Simulation summary

When Nb3AuSn (space group #11) is calculated with r2SCAN meta-GGA, the average Nb Bader charge is 0.56 e, the average Au Bader charge is -1.13 e and the average Sn Bader charge is -0.56 e.

We ran r2SCAN+U+rVV10 on CaCo4(TeO3)4Cl2 (space group #15) and found that its average Ca Bader charge is 1.63 e, its average Co Bader charge is 1.43 e, its average Te Bader charge is 2.32 e, its average Cl Bader charge is -0.73 e and its average O Bader charge is -1.27 e.